Calculated properties

1. clean TiN(100) surface, reaction [C4H9S]* + Mo(MeCp)(CO)2(NO) → [C4H9S]Mo(MeCp)(CO)(NO)* + CO (Mo(MeCp)(CO)2(NO) = dicarbonyl(methylcyclopentadienyl)(nitrosyl)molybdenum) at a full inhibitor layer of butanethiol (bound by BuSH → C4H9S* + ½ H2; 5.6 per nm²), 1.78 nm² surface unit cell, gas-phase pressure of 10 Pa: transition-state theory on r2SCAN+rVV10 (remark: not checked against measurements; from a constrained structure, not a true saddle; the reference layer relaxed to a lower form; with estimated vibrations) Arrhenius activation energy of the reaction from the adsorbed state at 250 °C 4.13 eV, log10 of the pre-exponential factor for the reaction from the adsorbed state in s⁻¹ at 250 °C 10.5, common logarithm of the forward reaction rate coefficient (per second, from the adsorbed state) at 250 °C -29.3
2. bare Ru(0001) slab, reaction Hf(NMe2)4 → Hf(NMe2)3* + NMe2* (Hf(NMe2)4 = tetrakis(dimethylamido)hafnium) at a full inhibitor layer of butylsilane (bound by SiH3(nBu) → SiC4H10* + H2; 6.3 per nm²), 1.57 nm² surface unit cell, gas-phase pressure of 10 Pa: transition-state theory on r2SCAN+rVV10 (remark: not checked against measurements; a surface atom is drawn up, over an unknown barrier; from a constrained structure, not a true saddle; its electronic state is in doubt; the inhibitors move aside, over an unknown barrier; the reference layer relaxed to a lower form; with estimated vibrations) Arrhenius activation energy of the reaction from the adsorbed state at 250 °C 6.85 eV, log10 of the pre-exponential factor for the reaction from the adsorbed state in s⁻¹ at 250 °C 8.6, common logarithm of the forward reaction rate coefficient (per second, from the adsorbed state) at 250 °C -57.4, log10 of the reaction probability at 250 °C -71.2
3. bare W(110) slab, reaction HfCl4 → HfCl3* + Cl* at a full inhibitor layer of (3-aminopropyl)triethoxysilane (bound by APTES → SiC7H18NO2* + C2H5O*; 1.3 per nm²), less one molecule per cell,, 1.48 nm² surface unit cell, gas-phase pressure of 10 Pa: transition-state theory on rev-vdW-DF2//r2SCAN+rVV10 (remark: not checked against measurements; with estimated vibrations) Arrhenius activation energy of the reaction from the adsorbed state at 250 °C 0.23 eV, common logarithm of the forward reaction rate coefficient (per second, from the adsorbed state) at 250 °C 10.9, log10 k_r (reverse reaction, k_r in s⁻¹) at 250 °C 12.0, log10 of the forward rate per site in s⁻¹ at 250 °C, ignoring the reverse reaction 4.1
4. native oxide of molybdenum, modeled as amorphous MoO3 with 4.1 OH per nm², reaction Mo(MeCp)(CO)2(NO) → Mo(MeCp)(CO)(NO)* + CO (Mo(MeCp)(CO)2(NO) = dicarbonyl(methylcyclopentadienyl)(nitrosyl)molybdenum), 1.46 nm² surface unit cell, gas-phase pressure of 10 Pa: transition-state theory on r2SCAN+rVV10 (remark: this method missed its lab check on sticking probabilities; an upper limit; from a constrained structure, not a true saddle; one patch of a glass that a learned potential made; with estimated vibrations) Arrhenius activation energy of the reaction from the adsorbed state at 250 °C 0.68 eV, log10 of the pre-exponential factor for the reaction from the adsorbed state in s⁻¹ at 250 °C 12.0, common logarithm of the forward reaction rate coefficient (per second, from the adsorbed state) at 250 °C 5.4, log10 of the reaction probability at 250 °C -3.2